{"compound": "OH adsorbed on the bare (110) facet of Mo", "system": "coverage 0.89 per nm², intact", "method": "RPBE", "shortest bond from adsorbate O to surface Mo [Å]": 2.16}